Simulation summary

Crystal  Method  Remark  Thermochemical threshold energy at 0 K [eV]
gas-phase dissociative electron attachment e⁻ + SnH2Ph → SnHPh⁻ + H  B2GP-PLYP-D3(BJ)//ωB97X-D3(BJ)  not checked against measurements  0.64
NiF₂ + F⁻ channel of DEA to gaseous NiF₃  r2SCAN-D4//ωB97X-D3(BJ)  not checked against measurements  -0.78
gas-phase EI fragmentation pathway BCl(OH₂) + e⁻ → [BCl]⁺ + H₂O + 2e⁻  CCSD(T)//ωB97X-D3(BJ)  not checked against measurements  10.08
electron-induced heterolytic cleavage SiCl₃(OSiH₃) → SiCl₂(OSiH₃)⁺ + Cl⁻ in the gas phase  B2GP-PLYP-D3(BJ)//ωB97X-D3(BJ)  not checked against measurements  8.47